We ran r2SCAN+rVV10 on the reaction O-Co(C5H5)* + H2O → O-Co(OH)* + CpH (co-reactant's ligand exchange; following O-H* + CoCp2 → O-Co(C5H5)* + CpH; the grafted Co is bonded to one O and one OH of the surface) on α-cristobalite SiO2(101) with single silanols (one OH per surface Si) at 4.9 per nm² (1.63 nm² supercell) (remark: this method missed its lab check on barriers; a spin crossing wasn't calculated; the reference surface isn't in its lowest form; the reference surface relaxed to a lower form) and found that its transition-state energy (relative to the separated reactants) is 0.28 eV and its reverse barrier (from the adsorbed products) is 0.41 eV.